Within DFT-LDA, the (010) surface of FeB-type TiSi (Pnma) (9.1 Å film) is found to have an electron work function of 4.2 eV. Within GGA-PBE, LiOH (P4/nmm) is found to have a computed band gap E_g of 4.3 eV. cubic CuRu₃(1 1 1) (Pm3̄m) (6.5 Å film) was studied in GGA-PBEsol, where its electron work function equals 5.1 eV. Within r2SCAN meta-GGA, the (100) surface of RuPdGe2 (P21) (14.5 Å film) (remark: doubtful: it includes the strain energy of another functional's geometry) is found to have an E_surf of 0.9 J m-2. A freestanding sheet of rhombohedral Sb₂Te₃ (R3̄m) (1 layer) was studied in r²SCAN+D3(BJ), where its ionization potential (IP) equals 5.0 eV. monoclinic PtS₂Se₂Zr (Pm) was studied in PBE+D3(BJ), where its bulk elastic modulus equals 43 GPa. Within PBEsol+D3(BJ), cubic ordered Na₁.₅Li₀.₅O (Pn3̄m) (remark: doubtful) is found to have a hole effective mass (harmonic mean over directions) of 4.233 m₀. Within GGA-PBEsol, aluminum incorporated on the indium sublattice (AlIn) (site 2 of 3) in triclinic Ga₄In₃P₇ (P1) (1 in 6) is found to have an a of 3.950 Å, a unit-cell parameter b of 6.841 Å, a unit-cell edge length c of 11.89 Å, a mean dopant-site bond length (CN = 4) of 2.375 Å and a volume change per atom of -1.641 %. tetragonal CoFe₂Ni(1 1 0) (P4/mmm) (8.2 Å film) was studied in AM05, where its electron work function equals 4.5 eV. Within GGA-PBEsol, orthorhombic AsGa₃P₂ (Imm2) is found to have a volume of 21 Å^3/atom. Arsenic incorporated on the selenium sublattice (AsSe) in rhombohedral ordered CaSe₀.₅Te₀.₅ (R3̄m) (1 in 7) was studied in GGA-PBE (remark: doubtful: the moment doesn't fit the electron count, so bands are partly filled on this k-mesh), where its total spin magnetic moment of the cell equals 0.775 μB and its highest spin moment of any atom equals 0.170 μB. Experiment gives InSb (F-43m) an ionisation energy of 4.8 eV (photoemission threshold). Within PW91, wurtzite InSb(101̄0) (15.9 Å film) is found to have an ionization potential (IP) of 4.4 eV.